With HSE06, we obtain for N substituting for C in Si7C (space group I-42m) (1 in 8) (remark: doubtful: it includes the strain energy of another functional's geometry) a substitution energy of 0.16 eV.
Calculations on In_Ti in CaTiGeO5 (space group No. 15) (substitution level 1/4) with r2SCAN yield a substitution energy of 7.14 eV.
Calculations on Lu_V (12-fold site) in V5Se4 (space group No. 87) (substitution level 1/15) with MS1 (remark: doubtful: it includes the strain energy of another functional's geometry) yield a substitution energy of 1.21 eV.
Calculations on Hf_Ta (site 2 of 3) in Ti3Ta3V2C4 (space group No. 156) (substitution level 1/12) with optPBE-vdW (remark: doubtful: it includes the strain energy of another functional's geometry) yield a substitution energy of -0.23 eV.